RPBE//rev-vdW-DF2 gives the elementary step cyclo[CH2CH2CHCHCH]* → CpH* + H* over Ru(10-15) an Ea from the adsorbed reactant of 0.29 eV.
optB88-vdW//rev-vdW-DF2 gives CHNH2* → CHNH* + H* on Cu(111) (remark: the same calculation in rev-vdW-DF2 missed its lab check) an Ea from the adsorbed reactant of 1.13 eV.